Computed values

RuOF* → RuO* + F* on Ru(0001) precovered with 5.9 N/nm², 1.02 nm² cell by optB88-vdW//rev-vdW-DF2 (remark: this method puts whole depositions too far uphill) => reaction energy with each species adsorbed separately -0.18 eV